DFT results

## Sr6Bi3IBr2 (space group C2/m)
r²SCAN results
atomic volume: 39 A^3/atom